Formula; Space group; Theory; Result
monoclinic Mn3Al2Ge; C2/m; r²SCAN; magnetization M 0.0 Bohr magnetons per atom
B2 IrAl (211) surface; Pm-3m; GGA-PBEsol; electron work function 4.9 eV
cubic ScRh3 (221) surface; Pm-3m; r²SCAN; electron work function 4.1 eV
trigonal Fe4AlGe; P3m1; r²SCAN; "area-weighted mean surface energy from the Wulff construction 1.56 J m⁻²; Wulff area fraction of the main facet family 44 %; flatness of the equilibrium crystal habit 1; crystal elongation from the Wulff construction 1.028; particle sphericity from the Wulff construction 0.94; formation energy at a particle size of 5 nm 0.104 eV atom⁻¹"